Computed values

rev-vdW-DF2 run on CH3NCH2 adsorbed on Al-terminated D023-ZrAl3(110) (remark: this method missed its lab check on binding energies) finished: adsorption free energy in the harmonic approximation at 200 °C and 10 Pa = -0.22 eV, adsorption free energy in the harmonic approximation at 300 °C and 10 Pa = 0.06 eV, adsorption free energy in the harmonic approximation at 400 °C and 10 Pa = 0.33 eV
r²SCAN+rVV10 with HSE06 band edges run on cristobalite-like germanium diselenide (space group I-42d, No. 122), Mo at an interstitial site (Mo_i) (remark: a lower state may be missing; less sure for a partly filled d or f shell; an unsure finite-size correction) finished: ε(3+/2+) − Ev = 0.41 eV, Ec − ε(3+/2+) = 1.97 eV
TASK run on interstitial Zn near the a-HfO2/a-InGaZn4O7 interface, 0.5 Å into the amorphous HfO2 from interface 2, bonded to 5 O at charge +2 (remark: one site in one model; shallow levels aren't counted) finished: thermodynamically stable charge state for all Fermi levels in the gap of amorphous InGaZn4O7 = 2 e
ωB97M-V/SMD//B3LYP-D4 run on Si-O scission of Si(C6H5)(OH)2-OSiH3 by H2O in pure water, modelling a low-k film or a silane-derived monolayer, 3 additional explicit water molecules, pure water, associative mechanism (remark: this method missed its lab check; in ωB97M-V/SMD it lies below a neighboring minimum, so is no barrier from that side) finished: TS3 free energy vs. free reactants (H transfer with Si-O bond rupture, 25 °C) = 80.2 kJ/mol
harmonic transition-state theory on r²SCAN+rVV10//rev-vdW-DF2 run on CH3OH* dissociating to CH3* + OH* on Al/Cu-terminated θ-CuAl2 (101) (remark: the same calculation in rev-vdW-DF2 missed its lab check on barriers) finished: log₁₀ of the forward rate constant kf (s⁻¹) at 200 °C = 1.2, log₁₀ of the forward rate constant kf (s⁻¹) at 300 °C = 3.2, log₁₀ of the forward rate constant kf (s⁻¹) at 400 °C = 4.7, lg(k_rev/s⁻¹) at 300 °C, site-normalised, unit coverages = -12.3, log10 of the reactive sticking probability at 300 °C = -5.9
PBEsol run on clean Si(001)-2×1, band of the Si-H stretch of SiH bonded to three Si (one mode per cell) at the reacting site after the step Ge2H6(g) → Ge2H5* + H* (at neighbouring atoms of two dimers in one row (bare Si and bare Ge)), 2.4 nm² cell (remark: the product may have lower forms) finished: average length of the stretching bonds = 1.511 Å
r²SCAN-D4/SMD//B3LYP-D4 with no outer waters run on aqueous conversion of [Pt(OH)4(H2O)2] and C3H4O4 into [Pt(C3H2O4)(OH)2(H2O)2] with elimination of 2 H2O, ligand, in any protonation state: malonate (remark: not checked against measurements, and ωB97M-V/SMD's mean absolute error on binding constants is 9.3 log units) finished: decimal logarithm of the equilibrium constant K at 25 °C = 10.6
HSE06 on r²SCAN+rVV10 geometries run on Pb-substituted perovskite BaTiO3 (2 Pb on Ba sites per 8 formula units), one special quasirandom structure, stress-free (remark: not checked against measurements) finished: excess energy over a mechanical mixture of 0.75 perovskite BaTiO3 and 0.25 perovskite PbTiO3 = 27.3 meV per formula unit
r²SCAN run on non-crystalline In-Ga oxide of metal composition In:Ga = 2:1, In atom (with a share of the trapped electrons; neighbours O at 2.15, 2.16, 2.21, 2.29 and 2.50 Å; nearest metal In at 3.01 Å; 2.0 Å from the defect) at an O vacancy (charge 0; the missing O was bonded to 3 In and 1 Ga; nearest metals In at 2.0 Å, In at 2.1 Å, In at 2.1 Å, Ga at 2.3 Å and Ga at 4.0 Å) (remark: not checked against measurements; a learned potential made the glass; it may ionize in a larger cell; with the core hole its sign may differ) finished: initial-state ΔBE(In 1s) vs. the In mean in the defect-free film = 0.20 eV, initial-state ΔBE(In 1s) vs. the same atom without the defect = 0.40 eV
PBEsol run on bare Mo(110) surface, band of the Ti-Cl stretch of Cl bonded to Mo and Ti (one mode per cell) at the reacting site before the step TiCl2* → TiCl* + Cl* (earlier: TiCl4 dissociates at its bond to Cl, then the fragment gives Cl to the face), simulation cell of 1.1 nm² (remark: such values missed their lab check in r2SCAN+rVV10) finished: harmonic frequency = 361 cm⁻¹
HSE06 run on single-atom F adsorbate on free-standing monolayer 2H-WS2 at −2% biaxial strain (remark: such sites, shapes and spins missed their lab check) finished: height of the F atom above the outermost atomic plane (q = 0) = 1.75 Å, QB(F) at q = 0 = -0.53 e, overall spin moment when the charge is -1 = 0.0 μB, minimum F–S distance for defect charge -1 = 2.48 Å, height of the F atom above the outermost atomic plane (q = -1) = 1.74 Å, QB(F) at q = -1 = -0.77 e
harmonic transition-state theory on optB88-vdW//rev-vdW-DF2 run on the reaction Rh(acac)(cod)* + O* → Rh(CH3C(O)CHC(CH2)O)(cod)* + OH* on Rh(111) precovered with 7.6 O per nm², 1.57 nm² cell, acac: acetylacetonate, cod: 1,5-cyclooctadiene (remark: the same calculation in rev-vdW-DF2 missed its lab check on clean surfaces' barriers; the layer rearranges into a higher form than its reference, and a lower one may exist; the layer has a lower arrangement that the search missed; the search may have missed a lower arrangement of the layer; may be too fast, as any rise to the separated fragments isn't counted) finished: common logarithm of the rate constant of the forward reaction in s⁻¹ per site, at 200 °C and unit coverages = -1.1, common logarithm of the rate constant of the forward reaction in s⁻¹ per site, at 300 °C and unit coverages = 1.3, common logarithm of the rate constant of the forward reaction in s⁻¹ per site, at 400 °C and unit coverages = 3.0
r²SCAN+rVV10 run on perovskite BaZrO3 with 2 interstitial H and 1 Ba vacancy in 8 formula units, lowest arrangement found, stress-free, space group Pmm2 (remark: not checked against measurements) finished: average bond length dav of Ba = 2.912 Å, minimum first-shell bond length R_min of Ba = 2.768 Å, effective CN of Ba atoms = 11.0, greatest distance of any Ba atom from its ideal site = 0.18 Å, average bond length dav of Zr = 2.100 Å, minimum first-shell bond length R_min of Zr = 2.041 Å
transition-state theory on r²SCAN+rVV10 run on a single Os adatom on Ta(110) (remark: this method missed its lab check on barriers) finished: hopping rate per path in the easiest direction at 25 °C = 0.0050 s⁻¹, hopping rate per path in the easiest direction at 100 °C = 4.1 s⁻¹, hopping rate per path in the easiest direction at 250 °C = 8500 s⁻¹, hopping rate per path in the easiest direction at 400 °C = 590000 s⁻¹
r²SCAN+rVV10//rev-vdW-DF2 run on the reaction COOH* → CO* + OH* on Al-terminated NiAl(100) (remark: the same calculation in rev-vdW-DF2 missed its lab check) finished: reaction barrier measured from the adsorbed reactant = 0.62 eV
PBEsol on HSE06 geometries run on alpha-quartz silica (space group P3221, No. 154), complex of a substitutional P impurity at the Si site and a substitutional Zr impurity at the Si site (P_Si–Zr_Si), charge 0, spin 1/2, about C1 symmetry, nucleus: Si with 4 O at 1.61 to 1.63 Å, 3.02 Å from the atom with the most spin (remark: this charge is never the stable one; the isotropic part lacks core polarization) finished: isotropic hyperfine constant a(²⁹Si) = -34.5 MHz, ²⁹Si dipolar hyperfine coupling T (A∥ = a_iso + 2T) = -2.93 MHz
r²SCAN run on rutile GeO2:Ti (P42/mnm) with Ti_Ge on 2.08% of Ge sites, 7.5×10²⁰ cm⁻³, periodic dopants in charge state q = 0, undoped lattice parameters from r2SCAN, w/o SOC (remark: the same calculation in HSE06 missed its lab check) finished: calculated doping-induced change in the separation of the host-like conduction and valence band edges = 0.095 eV
RPBE//rev-vdW-DF2 run on SiH3Cl* → SiH2Cl* + H* on a CoSi(100) slab (Co/Si-terminated) with a preadsorbed Cp coverage of 1.9 nm⁻², A = 1.56 nm² (remark: the clean surface's value is doubtful; the clean surface's cell may differ in width) finished: coverage-induced shift of the transition-state energy from its clean-surface value, both relative to the gas phase = 0.07 eV
r²SCAN on HSE06 geometries run on HfO2 (space group Pca21), Sc on Hf's site next to a vacancy of O, charge +2, spin 1/2, on the O site with 3 Hf at a mean 2.10 Å, about C1 symmetry, nucleus: Hf with 7 O at 2.03 to 2.24 Å, 2.24 Å from the atom with the most spin (remark: the electron may be partly the host's own; the isotropic part lacks core polarization) finished: Hf-177 isotropic HFCC = -15.6 MHz, dipolar ¹⁷⁷Hf hyperfine coupling constant T (A∥ = a_iso + 2T) = -0.57 MHz
r²SCAN run on amorphous In-Ga-Zn oxide (In:Ga:Zn = 1:3:6), O atom (bonded to 1 In and 3 Zn; 3.43 Å from the defect) at two interstitial H from a split H2 (charge 0; as one H on metal and a hydroxyl; the metals nearest to either H are Zn at 1.7 Å, Zn at 1.8 Å, Ga at 2.3 Å, Zn at 2.5 Å and In at 2.7 Å) (remark: not checked against measurements; a learned potential made the glass; with the core hole its sign may differ) finished: initial-state ΔBE(O 1s) vs. the O mean in the defect-free film = -0.09 eV, initial-state ΔBE(O 1s) vs. the same atom without the defect = -0.01 eV
HSE06 on r²SCAN geometries run on cubic BN (F-43m) doped with O on 1.56% of the N sites (1.3×10²¹ cm⁻³), periodic dopants in charge state q = 0, undoped lattice parameters from r2SCAN, w/o SOC (remark: not checked against measurements) finished: penetration of the Fermi level into the conduction band of the impurity-free host with as many electrons in a uniform positive background = 0.505 eV
rev-vdW-DF2//r²SCAN+rVV10 run on NF3 adsorbed on bare hexagonal La2O3(0001), coverage 0.83 per nm², reacted: split into NO (with O from the surface, on La and O) and 3 × F (on La), 3 F-N bonds opened (remark: not checked against measurements; other products may be lower) finished: reactive adsorption energy relative to the gas-phase molecule (negative = exothermic) = -6.30 eV
r²SCAN on r²SCAN+rVV10 geometries run on a-WO3, reaction W-O + NH3 → W-NH2 + H-O of one molecule with one W-O bond, at a typical 1.69 Å W–O bond, attacked W bonded to 6 O, leaving O bonded to 1 W (remark: the same calculation in r2SCAN+rVV10 missed its lab check on reaction energies; a learned potential made the glass; its cells are open ones, with large voids; the search is unsure in glasses with a metal; the attacked bond doesn't fully break) finished: E(product) − E(empty glass) − E(free molecule) = 0.27 eV
PBEsol at r²SCAN's lattice run on AlN (aluminum nitride), complex of a substitutional Y impurity at the Al site and a N self-interstitial (Y_Al–N_i), charge 0, Cs symmetry, local vibrational mode: the only one, mainly a stretch of N-N finished: harmonic vibrational frequency = 1319 cm⁻¹
r²SCAN run on cubic IrAl (space group Pm-3m, No. 221), Ru diffusion via vacancies, starting from Ru_Al + V_Al, lowest-energy pair with Ru moved to the Ir site (remark: not checked against measurements; the ideal crystal is unstable in this method; the host rearranges differently round the pair and the lone vacancy) finished: solute–vacancy binding energy (positive = attractive) = 0.04 eV
r²SCAN+rVV10 run on organosilicate glass (SiCOH) with CH3/Si = 1 (Si22C22O33H66 model), one Cl2 molecule, at rest in the lowest-energy site of one cell, centered 2.36 Å from the nearest atom of the pristine glass, shortest contact Cl–H 2.66 Å (remark: the glass is a bond-switching model; for the intact gas, which may also react with the glass) finished: overall charge on the molecule by Bader partitioning = -0.05 e, bond length of the molecule = 2.007 Å, max. glass-atom displacement = 0.92 Å, glass deformation energy E_def = 0.14 eV
optB86b-vdW on r²SCAN geometries run on hexagonal VN (vanadium nitride) (space group P-6m2, No. 187), substitutional Au impurity at the vanadium site (Au_V), rich limits from the elemental reference phases or the onset of spontaneous vacancy formation, neglecting secondary compound phases (remark: not checked against measurements) finished: Au impurity formation energy in the V-rich limit, referenced to bulk Au = 7.47 eV, Au impurity formation energy in the N-rich limit, referenced to bulk Au = 4.74 eV
r²SCAN+rVV10 run on parallel-plate capacitor of wurtzite-type Al0.67Sc0.33N(0001) with both Mo(110) plates grounded, 8 cation planes thick, ordered alloy with zigzag chains of the rarer cation, bcc Mo strained to fit the film, abrupt single-domain model, with Sc in place of all the outermost cations at its top interface, polarized toward the top interface, planes counted from the interface that the polarization points away from (remark: not checked against measurements) finished: local cation–anion polar displacement normal to the interface at cation plane 7 = 0.53 Å, local cation–anion polar displacement normal to the interface at cation plane 8 = 0.75 Å
r²SCAN+rVV10 run on polar o-Hf0.75Zr0.25O2 with 3.12% of the cations replaced by Ti, zero stress, one Hf23Zr8TiO64 special quasirandom structure (SQS) finished: average Born effective charge of Ti = 5.19 e, average Born effective charge of Hf = 5.24 e, average Born effective charge of Zr = 5.32 e, average Born effective charge of O = -2.63 e
CCSD(T)//ωB97X-D3(BJ) run on the gas-phase dissociative ionization e⁻ + ZnMe(SiCl3) → ZnMe + SiCl3⁺ + 2 e⁻ (remark: not checked against measurements) finished: thermochemical threshold at 0 K = 11.02 eV
HISS run on missing Si atom close to the Al2O3/Si(001) heterointerface, in Si, d = 4.6 Å from interface 1 (top Si(001) face/Al2O3), site CN = 4 (Si) (remark: one site in one model; a nearby site is lower; a lower state of another sort isn't counted; includes a wider rearrangement of the stack; not converged with the cell's size; the same calculation in HSE06 missed its lab check) finished: spacing of the (q/q−1) and (q+1/q) charge transition levels, U_eff = ε(q/q−1) − ε(q+1/q), at q = +1 = 0.25 eV, spacing of the (q/q−1) and (q+1/q) charge transition levels, U_eff = ε(q/q−1) − ε(q+1/q), at q = 0 = 1.26 eV
rev-vdW-DF2//r²SCAN+rVV10 run on amorphous ZrF4, reaction Zr* + 4 F* + 3 HNMe2(g) → Zr vacancy + ZrF(NMe2)3(g) + 3 HF(g) at a top Zr atom (originally bonded to 6 F), cell area 1.39 nm² (remark: r2SCAN+rVV10 missed its lab check on which materials etch; one site of one small amorphous model) finished: overall reaction energy, normalized per atom removed = 5.79 eV